compound	space group	case	functional	remark	ω_max(Γ) [cm-1]
tetragonal AuPN2	I-42d	-	DFT-PBEsol	without LO-TO splitting	1048
RuCu	P4mm	-	PET-OMat-S (machine-learned potential)	without LO-TO splitting	261
InAl7N8	P3m1	-	DFT-PBEsol	without LO-TO splitting	851
AgLi2PS4	I-42m	-	DFT (r2SCAN)	without LO-TO splitting	526
Pd3In	Pm-3m	+0.8% uniaxial strain along [110]	DFT (r2SCAN)	without LO-TO splitting	196
tetragonal PdAl4Si	P4/mmm	-	hybrid DFT (HSE06)	doubtful; without LO-TO splitting	350
cubic Y3InO	Pm-3m	-	HISS	without LO-TO splitting	390
CaPdAlSi2	I-4m2	-	DFT-PBEsol	without LO-TO splitting	449
BeCdSi2As4	I-4	-	PET-OMAD-S (machine-learned potential)	without LO-TO splitting	489
hexagonal Zr3CoNi2Zn3	P-62m	-	DFT-PBEsol	without LO-TO splitting	235
tetragonal MgAu2SiTe4	I-42m	-	DFT-PBEsol	without LO-TO splitting	333
trigonal Ca2Al2Se5	P-3m1	ε_biax = +1% in the (0001) plane	HSE06+D3	without LO-TO splitting	473